| compound | system | method | remark | result |
|---|---|---|---|---|
| gas-phase reaction MoCp(allyl)(CO)2 + NH3 → Mo(allyl)(NH2)(CO)2 + CpH | - | ωB97M(2)//PBE0-D3(BJ) | not checked against measurements | molar enthalpy of reaction, Δ_rH_m, at 298 K 228.9 kJ mol⁻¹ |
| gas-phase oxidative addition Ir(C2H4)Cp + CH3CH2I → Ir(C2H4)(C2H5)CpI | - | PW6B95-D3(BJ)//ωB97X-D3(BJ) | the same calculation in ωB97M-V missed its lab check on transition metals' reaction enthalpies | H(products) − H(reactants) at 298 K -196.0 kJ mol⁻¹ |
| gas-phase reaction Al(iPr-amd)I2 → AlHI2 + CH3CH(CH3)NC(CH3)NC(CH3)CH3 | iPr-amd: N,N'-diisopropylacetamidinate | optB88-vdW//PBE0-D3(BJ) | not checked against measurements | 298 K enthalpy of reaction 290.2 kJ mol⁻¹ |
| gas-phase reaction SiMe3(NHSiMe3) + HF → SiMe2F(NHSiMe3) + CH4 | - | ωB97M-V//PBE0-D3(BJ) | - | molar enthalpy of reaction, Δ_rH_m, at 298 K -161.5 kJ mol⁻¹; reaction Gibbs energy, ΔrG, at T = 298 K and p = 1 bar -162 kJ mol⁻¹; reaction Gibbs energy, ΔrG, at T = 500 K and p = 1 bar -162 kJ mol⁻¹; reaction Gibbs energy, ΔrG, at T = 700 K and p = 1 bar -160 kJ mol⁻¹ |